Within effective-mass theory with HSE06 parameters and dopant level, GaAs containing 1.2×10¹⁴ Ge atoms/cm³ and strained by +0.44% is found to have a dopant ionisation energy of 27.5 meV and a ⟨r²⟩^(1/2) of 3.51 nm. +0.6% strained InP with Cd doping of 1 × 10¹⁶ cm⁻³ was studied in VASP (r2SCAN), where its dopant ionisation energy equals 42.1 meV, its ⟨r²⟩^(1/2) equals 2.42 nm and its freezeout temperature equals 107 K. +0.6% strained GaP with Zn doping of 2 × 10¹⁶ cm⁻³ was studied in VASP (r2SCAN), where its dopant ionisation energy equals 52.6 meV, its ⟨r²⟩^(1/2) equals 2.16 nm and its freezeout temperature equals 139 K. +0.4% strained GaP with Mg doping of 5 × 10¹⁶ cm⁻³ was studied in VASP (PBEsol), where its dopant ionisation energy equals 44.9 meV, its ⟨r²⟩^(1/2) equals 2.54 nm and its freezeout temperature equals 143 K.